Computed values

PET-OMAD-S (machine-learned potential) predicts that HfSiGe₅C₇ in Cm has an energy of formation of 0.27 eV per atom.
DFT (PBEsol) predicts that Ca₆VS₇O in I4mm has a density of 2.631 g/cm³, a mean distance to the nearest neighbour of 2.516 Å, a lattice constant a of 7.794 Å, a lattice constant c of 11.05 Å, a mean distance from O to its nearest neighbour of 1.689 Å and a mean distance from S to its nearest neighbour of 2.577 Å.
HSE06 hybrid DFT gives FeWO₄Cl in P4/nmm (remark: not the ground state) a net moment of 0.71 μB per atom.
DFT (PBEsol) predicts that BaFe2H6 in P6/mmm has an elastic constant C13 of 37.48 GPa, an elastic constant C33 of 88.55 GPa, an elastic constant C44 of 36.09 GPa, a largest spin moment on one atom of 2.070 μB, a Poisson's ratio (Hill average) of 0.263 and a longitudinal speed of sound in a polycrystal of 4.937 km/s.
DFT-LDA predicts that a (10-10)-oriented Sr₂CaAg₃ surface in P-3m1 (slab thickness = 4.6 Å) has a work function of 1.97 eV.
MS1 gives a (11-20)-oriented YCuS₂ surface in P3m1 (slab thickness = 7.7 Å) an ionization potential of 4.45 eV.
r2SCAN meta-GGA predicts that a neutral Ga interstitial in InGaNAs in Pmm2 (supercell size: 32 atoms) has a largest shift of a host atom of 1.597 Å.
r2SCAN meta-GGA gives the (11-20) surface of Cd2HgZn2Se5 in R3m (4.2 Å film) an electron affinity of 3.77 eV.
r2SCAN meta-GGA gives La₂Sc₄Ge₃O₂ in I4/mmm a density of states within about 0.4 eV of the Fermi level of 0.560 states/eV per atom.
r2SCAN meta-GGA gives Sn substituting for In in InGa3N2As2 in Cmm2 (1 in 4) a lattice constant a of 7.331 Å, a lattice constant b of 7.440 Å, a lattice constant c of 5.175 Å, a mean distance from the doped site to its 4 nearest neighbours of 2.352 Å and a change in volume per atom of 0.431 %.
r2SCAN meta-GGA gives silver gallium sulfide (AgGaS₂) in P3m1 a bulk modulus of 82 GPa. As measured, AgGaS2 (I-42d) has a bulk modulus of 60 GPa (isothermal, static compression).
r2SCAN meta-GGA predicts that a (010) film of IrAsTe (about 12 Å thick) has an ionization potential of 5.12 eV.
HSE06 hybrid DFT gives a (110)-oriented AuAgIn surface in I4mm (slab thickness = 15.2 Å) (remark: doubtful: it includes the strain energy of another functional's geometry) a surface energy of 0.43 J/m².
r2SCAN meta-GGA gives a neutral Zr-on-I antisite (site 2 of 2) in ZrRuI6 in P31m (24-atom cell) (remark: doubtful: a missing or small moment may come from starting with too little spin, or none) a net spin moment of the cell of 0.003 μB and a largest spin moment on one atom of 0.017 μB.
r2SCAN meta-GGA predicts that a Si atom occupying a Bi lattice site in LaAu₉Bi₂ in C2/m (1/6 substitution) has a mean distance from the doped site to its 15 nearest neighbours of 3.395 Å and a change in volume per atom of 1.383 %.
DFT (PBEsol) predicts that a (110)-oriented HfZr₂Zn₃ surface in P4/mmm (slab thickness = 11.6 Å) has a work function of 4.22 eV.
DFT (PBEsol) predicts that a (110)-oriented BeSnSb₂ surface in I-42d (slab thickness = 10.7 Å) (remark: doubtful) has a work function of 4.53 eV.
r2SCAN meta-GGA gives a (11-20)-oriented Sr₂CoCuP₂ surface in P-6m2 (slab thickness = 3.9 Å) a surface energy of 0.87 J/m².
r2SCAN meta-GGA gives a (010)-oriented Cu₇Zn₂Ga₂ surface in Imm2 (slab thickness = 10.8 Å) a density of states within about 0.2 eV of the Fermi level of 0.285 states/eV per atom.
HSE06 hybrid DFT gives a Rh atom occupying a Ti lattice site in barium orthotitanate (Ba₂TiO₄) in P2₁/c (1/4 substitution) a computed gap between filled and empty levels of 2.093 eV, a net spin moment of the cell of 1 μB and a largest spin moment on one atom of 0.488 μB.
DFT (PBEsol) gives a Zn atom occupying an Ag lattice site in Ag₃NbS₄ in P-43m (1/12 substitution) a computed widest gap near the Fermi level of 1.060 eV and a computed gap between filled and empty levels of 0.045 eV.
BEEF-vdW predicts that a (110)-oriented Ca₂PtPd surface in Fm-3m (slab thickness = 4.9 Å) has a density of states within about 0.2 eV of the Fermi level of 0.412 states/eV per atom.
r2SCAN+D3(BJ) gives a (010)-oriented K₄ThO₄ surface in C2/m (slab thickness = 5.6 Å) an ionization potential of 2.38 eV.
r2SCAN+SOC predicts that a neutral Zn-on-Pt antisite in HfPtNiZn in F-43m (32-atom cell, from the pure elements) has a defect formation energy of 1.64 eV.
WC predicts that a (11-20)-oriented Ga₃BN₃P surface in P3m1 (slab thickness = 4.8 Å) has an ionization potential of 5.32 eV.
SevenNet-0 (machine-learned potential) gives a (10-10)-oriented Ta₂Ni₃Zn surface in P6₃/mmc (slab thickness = 4.2 Å) a surface energy of 2.16 J/m².
r2SCAN meta-GGA gives Y₄FeZn₃ in P4/mmm a lattice constant a of 3.552 Å and a lattice constant c of 14.15 Å.
HSE06 hybrid DFT predicts that a neutral Ga-on-vanadium antisite defect (site 2 of 2) in V₃GaN in Cmcm (supercell size: 30 atoms) has a density of states within about 0.4 eV of the Fermi level of 0.451 states/eV per atom.
r2SCAN+SOC predicts that a (110)-oriented Y₄AuAl₃ surface in P4/mmm (slab thickness = 12.6 Å) has a work function of 3.56 eV.
DFT-LDA gives a B atom occupying an Al lattice site in NiAs-type aluminum arsenide in P6₃/mmc (1/18 substitution) (remark: doubtful: it includes the strain energy of another functional's geometry) a substitution energy of 2.75 eV.
HSE06 hybrid DFT gives CdHg₆SeTe₂S₄ in Cm an energy of formation of -0.31 eV per atom.
PBEsol+DMFT gives Mn₃Si₄ in I4/mmm a largest lasting moment of a d shell in the paramagnet of 0.439 μB, a largest instantaneous moment of a d shell of 1.852 μB and a mass enhancement of the quasiparticles of 1.385.